Simulation summary

According to r²SCAN+rVV10, the reaction O-Mn(C5H5)* + HCOOH → O-Mn(O2CH)* + CpH (co-reactant's ligand exchange; following O-H* + MnCp2 → O-Mn(C5H5)* + CpH; the grafted Mn is bonded to one O and one OH of the surface) on hydroxylated α-cristobalite SiO2(101) with 4.9 single silanols per nm² (slab model with a 1.63 nm² lateral cell) (remark: the reference surface isn't in its lowest form; the reference surface relaxed to a lower form; the surface rearranged as it relaxed) has a zero-point vibrational contribution to the activation energy out of the adsorbed precursor state of -0.13 eV, a ΔE_ZPE of the TS with respect to the separated reactants of -0.10 eV, a zero-point vibrational contribution to ΔE_ads in the pre-reaction state of 0.03 eV and a zero-point energy correction to the reaction energy from the separated reactants to the separated products of -0.02 eV. At the r²SCAN+rVV10 level, the etch step (*Ge)2(*GeH)Ge(OH) + H2O(g) → (*Ge)(*GeH)Ge(OH)2 + *GeH (H2O breaking the Ge-Ge back bond) on Ge(100)-2×1 with the dangling bond of every dimer atom saturated by one H (simulation box with 1.28 nm² in-plane area) shows a barrier ZPE correction (referenced to the adsorbed initial state) of -0.12 eV, a ΔE_ZPE of the transition state vs. separated reactants of -0.05 eV, a vibrational zero-point correction to ΔE_ads of the unreacted molecule of 0.07 eV and a ZPE correction to ΔE_rxn (product relative to separated reactants) of 0.00 eV.